First-principles data

PET-OMAD-S (machine-learned potential) gives BiSb3SeTe5 in Imm2 a bulk modulus of 47 GPa.
SevenNet-l3i5 (machine-learned potential) gives Mo1 Si4 Zr1 in P2 a lowest optical phonon at the zone centre (negative if imaginary) of 86.33 cm⁻¹.
GFN1-xTB (tight binding) predicts that Al4 As5 Ga4 P3 in Pm (uniaxial [010] strain of -0.8%) has a volume of 22.2 Å³/atom.
PET-OMAD-S (machine-learned potential) gives Cd1 Pb1 Se2 in R-3m an energy of formation of -0.50 eV/atom.
DFT (PBEsol) predicts that Ga1 In1 Se3 in C2/m has a volume of 24.4 Å³/atom.
LAK predicts that Ge13 Pb3 in P3m1 (shear strain of +1.5% between the [1-100] and [0001] directions) (remark: doubtful: it includes the strain energy of another functional's geometry) has an energy relative to the unstrained cell of 0.546 meV/atom.
B3LYP predicts that GeSi2 in Cm (remark: doubtful: the step to a band edge, which was taken from another method's bands, may not hold here) has a calculated smallest direct gap of 1.492 eV.
DFT (PBE) gives CuSbS2 in R3m a density of states within about 0.2 eV of the Fermi level of 0.556 states/eV per atom and a mean Fermi velocity of 4.374 10⁵ m/s.